DFT results

Within PBEsol, ScCu3In2O6 (space group C2/m) (+1.6% biaxial strain in the (001) plane, other dimensions held) is found to have a mean in-plane stress (negative in compression) of 3.850 GPa.
Within PBE, BaPb2Sn3O9 (space group P4/mmm) (+2% biaxial strain in the (001) plane) is found to have a mean in-plane stress (negative in compression) of 5.122 GPa.
Within PBEsol, tetragonal WO3 (space group P4/nmm) (-3% biaxial strain in the (001) plane, other dimensions held) is found to have a mean in-plane stress (negative in compression) of -17.68 GPa.
rutile GeO2 (space group P42/mnm) (+2% biaxial strain in the (001) plane, other dimensions held) was studied in PBEsol, where its mean in-plane stress (negative in compression) equals 8.383 GPa.
Within PBEsol, Sc2InGaO6 (space group R3) (+2% biaxial strain in the (11-20) plane, other dimensions held) is found to have a mean in-plane stress (negative in compression) of 7.363 GPa.
Within r2SCAN, TiNb3CN3 (space group P4/mmm) (+1% biaxial strain in the (001) plane) is found to have a mean in-plane stress (negative in compression) of 5.679 GPa.
Within LDA, alpha-NiS (space group P63/mmc) (+2% biaxial strain in the (0001) plane) (remark: doubtful) is found to have a mean in-plane stress (negative in compression) of 5.344 GPa.
Within LDA, CaCo2O4 (space group Cmcm) (-2.25% biaxial strain in the (001) plane) is found to have a mean in-plane stress (negative in compression) of -8.559 GPa.
Within PBE, Hf3NbN4 (space group R-3m) (-3% biaxial strain in the (0001) plane, other dimensions held) is found to have a mean in-plane stress (negative in compression) of -21.79 GPa.
Ni2Cu3 (space group C2/m) (+1.5% biaxial strain in the (100) plane, other dimensions held) was studied in PBEsol, where its mean in-plane stress (negative in compression) equals 6.125 GPa.
SnGeO4 (space group Pnc2) (+3% biaxial strain in the (001) plane) was studied in r2SCAN, where its mean in-plane stress (negative in compression) equals 11.42 GPa.
In4GaSb5 (space group Cm) (+2.4% biaxial strain in the (001) plane, other dimensions held) was studied in PBE, where its mean in-plane stress (negative in compression) equals 1.893 GPa.